First-principles data

Task: estimate the DFT-PBEsol result for orthorhombic In$_4$As$_3$Sb (Fmm2, #42).
Answer: lattice parameter a 8.776 Å, length of lattice vector b 8.784 Å, unit-cell parameter c 12.36 Å, mass per unit volume 5.617 g/cm3 and average distance from each atom to its closest neighbor 2.661 Å

Task: estimate the SCAN result for Ni2Sn (P63/mmc).
Answer: N(E) within ~0.2 eV of E$_F$ 0.600 states/eV per atom

Task: estimate the PBE0 result for ScGaAl2N4 (P-42m).
Answer: calculated smallest valence-to-conduction band gap at the same k-point 5.483 eV

Task: estimate the PBE+D3(BJ) result for Mo3WS8 (Imm2) (+1.5% uniaxial strain along [001]).
Answer: calculated smallest valence-to-conduction band gap at the same k-point 1.490 eV

Task: estimate the DFT (LDA) result for L12 LaTl$_3$.
Answer: C44 28.32 GPa, ν (Hill average) 0.316, longitudinal sound velocity v$_l$ (polycrystalline) 2.820 km/s, shear sound speed (polycrystalline) 1.463 km/s and Θ$_D$ (elastic) 162.4 K

Task: estimate the RPBE result for tetragonal potassium scandium tantalum oxide (KSc$_2$TaO$_6$) (P4mm, #99).
Answer: volume 13.7 Å^3/atom

Q: What does DFT-PBEsol give for TaNbO5 (Pm) (+1% uniaxial strain along [001])?
A: The electron band mass is 0.65 m₀.

Q: What does DFT-PBE give for tetragonal Eu$_2$STe (P4/mmm, #123) (uniaxial [001] strain of +1%)?
A: The lattice parameter a is 4.393 Å, the unit-cell parameter c is 6.294 Å, the mass per unit volume is 6.337 g/cm3, the average distance from each atom to its closest neighbor is 3.107 Å, the shortest bond length from Te to its first coordination sphere is 3.107 Å and the maximum first-shell bond length around tellurium is 3.147 Å.

Q: What does DFT-PBE give for tetragonal nickel mercury germanide (NiHgGe$_4$) (P4/mmm, #123) (pressurized to 6 GPa)?
A: The lattice parameter a is 4.068 Å, the unit-cell parameter c is 6.730 Å, the mass per unit volume is 8.197 g/cm3, the average distance from each atom to its closest neighbor is 2.526 Å and the average distance from the Ge site to its 9 nearest neighbors is 2.765 Å.

Q: What does DFT-PBEsol give for monoclinic Li$_4$Sb$_3$Br$_3$ (Cm, #8)?
A: The mass per unit volume is 3.785 g/cm3, the average distance from each atom to its closest neighbor is 2.611 Å, the lattice parameter a is 6.651 Å, the length of lattice vector b is 6.952 Å, the unit-cell parameter c is 12.30 Å and the angle between the a and c axes of the conventional cell is 102.4 deg.

Q: What does DFT-PBE give for orthorhombic strontium hafnium zirconium oxide (Sr$_3$HfZr$_2$O$_9$) (Cmmm, #65)?
A: The electron band mass is 0.50 m₀.

Q: What does SevenNet-0 (machine-learned potential) give for cubic rhenium iron silicide (ReFe$_2$Si) (Fm$\bar{3}$m, #225)?
A: The formation energy per atom is -0.29 eV/atom.

Q: What does DFT-PBEsol give for a free-standing 2D crystal of hafnium tin sulfide (HfSnS$_4$)?
A: The calculated electronic band gap is 0.26 eV.

Task: estimate the r2SCAN+rVV10 result for hexagonal AlN (aluminium nitride) (P6$_3$/mmc, #194) (pressurized to 1.5 GPa).
Answer: hole effective mass (harmonic mean over directions) 1.823 m₀

Q: What does DFT-PBEsol give for a free-standing 2D crystal of Zr$_3$Cl$_4$F$_2$ (uniaxial strain of -0.75% in the sheet plane, transverse to the shortest primitive vector)?
A: The average distance from each atom to its closest neighbor is 2.387 Å, the distance between the outermost atomic planes is 3.572 Å, the shortest bond length from Cl to its first coordination sphere is 2.572 Å, the maximum first-shell bond length around chlorine is 2.585 Å and the lateral strain ε$_{lat}$ (in-plane) is 0.157 %.

Q: What does HSE06@PBE give for GaN (gallium mononitride) (uniaxial [11$\bar{2}$0] strain of +1.5%)?
A: The calculated electronic band gap is 3.11 eV.
When unstrained GaN (2H, P63mc) is measured, the band gap is 3.44 eV (direct).